Formula & Case & Method & Remark & Result \\
\hline
Si & B-Co pair (B$_{\mathrm{Si}}$–Co$_{\mathrm{i}}$), charge 0, spin 1, about C3v symmetry, nucleus: Si with 4 Si at 2.36 to 2.41 Å and 1 Co at 2.44 Å, 2.44 Å from the atom with the most spin, mean of 3 alike & PBEsol on HSE06 geometries & the isotropic part lacks core polarization & ²⁹Si isotropic hf coupling (A$_{xx}$ + A$_{yy}$ + A$_{zz}$)/3 -5.54 MHz; ²⁹Si anisotropic hyperfine parameter b (with A∥ = a + 2b) 1.89 MHz \\
gaseous Mo(PhEt)(CO)3 & name: tricarbonyl(ethylbenzene)molybdenum & ωB97X-D3(BJ) & - & vibrational zero-point energy 5.054 eV \\
Al$_3$Sc (L12, Cu3Au structure type), Σ5 (210)[001] symmetric tilt GB, Mn on Sc site & solute coverage of one atom per 1.12 nm² & DFT-r2SCAN & not checked against measurements & Rice-Wang embrittlement energy per solute atom, signed negative for embrittlers and positive for cohesion enhancers, solute at its lowest-energy site on either fracture surface -0.21 eV; ΔW$_{sep}$ (solute at its lowest-energy fracture-surface site) -0.03 J m⁻²; energy to transfer the solute from a substitutional site in bulk Al$_3$Sc to its most stable site on either fracture surface -0.53 eV \\
pair of neutral He and Ar atoms in vacuum & lowest electronic state found, unrestricted calculation & scalar-relativistic r2SCAN & - & mean-square total spin ⟨S²⟩ at a distance of 0.25 Å 0.11; mean-square total spin ⟨S²⟩ at a distance of 0.3 Å 0.00; mean-square total spin ⟨S²⟩ at a distance of 0.35 Å 0.00; mean-square total spin ⟨S²⟩ at a distance of 0.4 Å 0.00; mean-square total spin ⟨S²⟩ at a distance of 0.45 Å 0.00; mean-square total spin ⟨S²⟩ at a distance of 0.5 Å 0.00 \\